Q: What does transition-state theory on ωB97M-V//r2SCAN+rVV10 give for the reaction NH2* + H* → NH3(g) (recombinative desorption) at two neighbouring top atoms (Ga-NH2 and Ga-H) on (0001)-oriented GaN with −3.0% in-plane lattice strain and an otherwise H-covered surface (0.75 ML H coverage, 0.99 nm² surface cell) (remark: r2SCAN+rVV10 missed its lab check on barriers; the products lie above the transition state; the surface rearranged as it relaxed)?
A: The log10 of the rate coefficient for crossing the barrier, in s⁻¹, at 700 °C is 3.6, the log10 of the rate coefficient for crossing the barrier, in s⁻¹, at 900 °C is 5.3 and the log10 of the rate coefficient for crossing the barrier, in s⁻¹, at 1100 °C is 6.6.

Q: What does r2SCAN-D4//ωB97X-D3(BJ) give for the ligand-exchange pathway from MoOF<sub>4</sub> + SiH(CH<sub>3</sub>)<sub>3</sub> to MoH(O)F<sub>3</sub> + SiF(CH<sub>3</sub>)<sub>3</sub> in the gas phase (remark: not checked against measurements; part of the path wasn't followed, so the barrier may be higher)?
A: The enthalpy of activation at 298 K (singlet pathway, from separated reactants) is 56.6 kJ/mol.

Q: What does r2SCAN+rVV10 give for the reaction Ru(tmm)(CO)3 → Ru(tmm)(CO)2* + CO* (Ru(tmm)(CO)3 = tricarbonyl(trimethylenemethane)ruthenium) at a full inhibitor layer of 3-hexyne (bound by hexyne → C6H9* + ½ H2; 3.4 per nm²) on bare W(110) (1.48 nm² cell)?
A: The Ru–C distance between the reacting atoms in the transition state is 2.74 Å and the C–W distance between the reacting atoms in the transition state is 3.11 Å.

Q: What does r2SCAN+rVV10 give for TiN(111), with a full layer of NH in the places of the next N (remark: an idealized termination)?
A: The d-band center ε<sub>d</sub> (top-layer Ti, vs. E<sub>F</sub>) is 1.07 eV.

Q: What does r2SCAN+rVV10 give for a free-standing (110) film of 6 cation layers cut from tetragonal (P42/nmc) ZrO2 (indexed on a 3.6 × 3.6 × 5.2 Å cell, with 1 H2O taken up on each face per 26 Å² cell) (remark: not checked against measurements; it may have no barrier to the lower form; only metastable)?
A: The σ<sub>surf</sub> along the 5.08 Å cell vector (tension-positive convention) is 0.21 N/m, the surface stress f<sub>⊥</sub> (perpendicular to the 5.08 Å cell edge, positive for tension) is 1.61 N/m and the absolute value of the shear surface stress τ<sub>xy</sub> with x parallel to the 5.08 Å lattice vector is 0.53 N/m.

Q: What does scalar-relativistic Hartree-Fock give for the isolated neutral O–Rb diatomic system (lowest-energy electronic solution found, vs. two non-interacting atoms) (remark: not checked against measurements)?
A: The two-body interaction energy at 1.6 Å separation is 3.482 eV, the two-body interaction energy at 1.8 Å separation is 0.827 eV and the two-body interaction energy at 2 Å separation is -0.488 eV.

Task: estimate the HSE06-D3(BJ)//r2SCAN+rVV10 result for a full inhibitor layer of isopropanol (bound by iPrOH → C3H7O* + H*, opening a bond of the surface) on a-Si<sub>3</sub>N<sub>4</sub> with an areal density of 4.3 per nm² for NH<sub>2</sub> and 4.3 per nm² for NH (1.16 nm² periodic slab, molecular surface concentration 1.7 nm⁻²) (remark: r2SCAN+rVV10 missed its lab check on layers' densities and losses; one more molecule would fit; one patch of a glass that a learned potential made; sensitive to the site; the slab has a lower form; this layer may not form).
Answer: reaction energy per molecule, averaged over the layer -1.66 eV and reaction energy for refilling the vacancy left by the most weakly bound molecule -1.50 eV

Q: What does rev-vdW-DF2 give for CH<sub>3</sub>C(CH<sub>2</sub>)OH* on Ir(211)?
A: The ΔE<sub>ZPE</sub> upon adsorption is 0.03 eV, the net charge of the adsorbed species by Bader analysis is 0.00 e, the ΔΦ upon adsorption (1 adsorbate per 1.09 nm²) is -0.76 eV and the highest adsorbate normal-mode frequency (harmonic approximation) is 3488 cm⁻¹.

Q: What does PBEsol on r2SCAN+rVV10 geometries give for perovskite SrTiO<sub>3</sub> with 1 Sr replaced by La and 1 Ti by Al in a supercell of 4 formula units (lowest arrangement found, (001) film clamped to the lattice of SrVO3, space group P2, pseudocubic axes a ≤ b) (remark: not checked against measurements; for one orientation of the dopants)?
A: The average Born effective charge of Ti along the a axis is 6.39 e, the mean Ti BEC along b is 6.69 e, the mean cc component of the Born effective charge tensor of Ti is 6.28 e, the average Born effective charge of Al along the a axis is 3.92 e, the mean Al BEC along b is 3.84 e and the mean cc component of the Born effective charge tensor of Al is 3.96 e.

Q: What does r²SCAN give for a Ga atom (bonded to 4 O; 2.84 Å from the defect) at interstitial H (charge -1; as H on metal; nearest metals In at 1.7 Å, Ga at 2.8 Å, Ga at 3.5 Å and Zn at 3.7 Å) in low-density non-crystalline InGaZnO<sub>4</sub> (mass density 4.75 g/cm³) (remark: such values missed their lab check; a learned potential made the glass; usually not the lowest form at this charge; the sign means little, as η is near 1)?
A: The ⁷¹Ga quadrupolar coupling constant C_Q is 22.4 MHz and the quadrupolar asymmetry is 0.91.

Q: What does r2SCAN + T-matrix and Boltzmann transport give for Pt on Ge's site in diamond-cubic Ge (Fd-3m) (neutral, 1e20 defects/cm³) (remark: this method missed its lab check; rough, as its electronic state depends on the k-points)?
A: The average phonon-defect relaxation rate 1/τ at 0.5 THz, force-constant change only is 8.9 ns⁻¹, the average phonon-defect relaxation rate 1/τ at 1 THz, force-constant change only is 170 ns⁻¹, the average phonon-defect relaxation rate 1/τ at 1.5 THz, force-constant change only is 35 ns⁻¹, the average phonon-defect relaxation rate 1/τ at 2 THz, force-constant change only is 45 ns⁻¹, the average phonon-defect relaxation rate 1/τ at 3 THz, force-constant change only is 68 ns⁻¹ and the average phonon-defect relaxation rate 1/τ at 4 THz, force-constant change only is 14 ns⁻¹.

Q: What does r²SCAN give for heavily doped Ge (Fd-3m) with Sb substituting for 1.56% of the host atoms (6.8×10²⁰ cm⁻³) (periodic array of neutral dopants, at the undoped r2SCAN lattice, conduction band edge taken at L) (remark: not checked against measurements)?
A: The SOC correction to E<sub>F</sub> − E<sub>C</sub> in a rigid-band model of the pristine host at equal electron density is 0.000 eV.

Task: estimate the ωB97M-V//ωB97X-D3(BJ) result for the gas-phase DEA channel B(NH<sub>2</sub>)<sub>3</sub> + e⁻ → B(NH<sub>2</sub>)<sub>2</sub>⁻ + NH<sub>2</sub> (remark: not checked against measurements).
Answer: thermodynamic threshold energy at 0 K 5.37 eV

Q: What does r2SCAN+rVV10 give for a 2-atom Ag cluster adsorbed on Si(111) whose top Si atoms each carry one CH<sub>3</sub> (most stable configuration found, no reaction with the surface) (remark: this method missed its lab check; may include a change of the surface itself)?
A: The binding energy per atom relative to isolated adatoms (positive = bound) is 0.87 eV, the E<sub>detach</sub> (one atom to an isolated adatom) is 1.74 eV, the energy per atom relative to the bulk metal is 2.05 eV and the per-atom atomization energy of the supported cluster, to free atoms and the bare surface is 1.12 eV.

Task: estimate the ωB97M-V//r2SCAN+rVV10 result for the reaction O-H* + Ru(tmm)(CO)3 → O-Ru(CO)3(tmm·H)* (Ru(tmm)(CO)3 = tricarbonyl(trimethylenemethane)ruthenium) at a full inhibitor layer of (dimethylamino)dimethyl(3,3,3-trifluoropropyl)silane (bound by SiMe2(C2H4CF3)(NMe2) + H* → SiC5H10F3* + C2H7N; 0.7 per nm²) on methyl-terminated amorphous SiO<sub>2</sub> with residual OH (2.8 Si-CH<sub>3</sub> and 1.4 OH per nm²), a model of SiOCH (in-plane cell area 1.45 nm²) (remark: not checked against measurements; an unconfirmed saddle; one patch of a glass that a learned potential made; the slab may have a lower form).
Answer: transition-state energy relative to the separated reactants 1.63 eV, activation energy from the adsorbed state 2.26 eV and transition-state energy difference between the inhibited and uninhibited surfaces (inhibited − uninhibited, each at its best site) 0.99 eV

Q: What does transition-state theory on r2SCAN+rVV10 with PBEsol's prefactor give for a single Ru adatom on Ru(0001) with Bi in a quarter of its top layer (remark: not checked against measurements; the program warned about an electronic state; the slab's magnetism may be an artefact; the clean slab's structure differs between functionals; the added element's arrangement is assumed; the prefactor is assumed, and may be tenfold off)?
A: The exchange rate per path with a surface atom at 25 °C is 32 s⁻¹, the exchange rate per path with a surface atom at 100 °C is 5200 s⁻¹, the exchange rate per path with a surface atom at 250 °C is 1.8e+06 s⁻¹ and the exchange rate per path with a surface atom at 400 °C is 4.5e+07 s⁻¹.